TaPtS4 (P2/m) (on the lattice of VPtS4) was studied in PBE+D3(BJ), where its mean distance to the nearest neighbour equals 2.415 Å and its mean distance from the Ta site to its 6 nearest neighbours equals 2.446 Å.
Within PBE, NiFeSr2O6 (P4/mmm) (sheared by +2.25% between the [001] and [100] axes) is found to have a mean distance to the nearest neighbour of 2.055 Å, a shortest distance from Ni to its first shell of neighbours of 1.927 Å and a longest distance from Ni to its first shell of neighbours of 1.942 Å.